Simulation summary

According to transition-state theory on HSE06-D3(BJ)//r²SCAN+rVV10 with a ωB97M-V cluster correction, the etch step (*O)3Si(SH) + H2O(g) → (*O)2Si(OH)(SH) + *OH (H2O breaking the Si-O back bond) on α-cristobalite SiO2(101) with 4.9 single silanols per nm² (1.63 nm² cell) (remark: r2SCAN+rVV10 missed its lab check on barriers) has a log10 of the rate constant of crossing the barrier in s⁻¹ (from the adsorbed state, 25 °C) of -21.4, a log10 of the rate constant of crossing the barrier in s⁻¹ (from the adsorbed state, 250 °C) of -7.0 and a log10 of the rate constant of crossing the barrier in s⁻¹ (from the adsorbed state, 600 °C) of 0.6.